First-principles data

Q: What does r2SCAN+rVV10 give for the Sb_6 cluster on H-terminated 4H-SiC(0001) (one H per top-layer Si atom) (minimum-energy configuration found, non-reacted with the surface) (remark: this method missed its lab check)?
A: The E_bind per atom, free-atom reference (positive = stable) is 2.32 eV, the energy cost of dividing into two surface-bound clusters with 4 and 2 atoms is 1.40 eV and the energy cost of dividing into two surface-bound clusters with 3 and 3 atoms is 2.77 eV.

Task: estimate the rev-vdW-DF2 result for an adsorbed niobium cluster of 5 atoms on clean GaN(10-10) (minimum-energy configuration found, non-reacted with the surface) (remark: the same calculation in r2SCAN+rVV10 missed its lab check; a larger cell may hold a lower, longer shape; the program warned about an electronic state).
Answer: E_bind per atom, free-atom reference (positive = stable) 5.91 eV